We ran PET-MAD-S 1.6 (machine-learned potential) on Y₃Ge₂F [No. 115] and found that its Hill-averaged shear modulus GH is 16.63 GPa, its Young's modulus (Voigt–Reuss–Hill average) is 46.16 GPa, its elastic constant C11 is 95.94 GPa, its elastic constant C12 is 48.72 GPa, its elastic constant C13 is 57.46 GPa and its elastic constant C33 is 96.53 GPa.